Computed values

crystal; space group; theory; cell volume per atom [Å3/atom]
AgZn2GaS4; I-42m, #121; r²SCAN; 21
HfScCo; Ima2, #46; HSE; 18